According to GGA-PBE, Cd5MgS3Se3 (P3m1) ((0001) plane strained biaxially by -1.5%) has a lattice constant a of 4.206 angstrom, a c-axis lattice parameter of 21.11 angstrom, a ρ of 4.721 g/cc, an average nearest-neighbor distance of 2.562 angstrom, a shortest S–neighbor distance in the first coordination shell of 2.462 angstrom and a distance from sulfur to the furthest atom in its first coordination sphere of 2.574 angstrom.
At the GGA-PBEsol level, beta-cristobalite SiO2 (Fd-3m) shows a lattice constant a of 7.474 angstrom, a ρ of 1.912 g/cc and an average nearest-neighbor distance of 1.618 angstrom. Measurements on it find a = 7.13 Å (high cristobalite (cubic), high-temperature form, called alpha in source) and a density of 2.2 g/cm³ (β-cristobalite, high-temperature form).
According to PBE+U, Ba4CaCr5O15 (P4/m) has a lattice constant a of 8.730 angstrom and a c-axis lattice parameter of 4.034 angstrom.
At the GGA-PBE level, Ga2BeO4 (P2_1/m) shows a lattice constant a of 7.838 angstrom, a cell parameter along the b axis of 3.041 angstrom, a c-axis lattice parameter of 7.846 angstrom, a ρ of 4.332 g/cc, an average nearest-neighbor distance of 1.749 angstrom and an angle β between the conventional lattice vectors a and c of 119.4 °.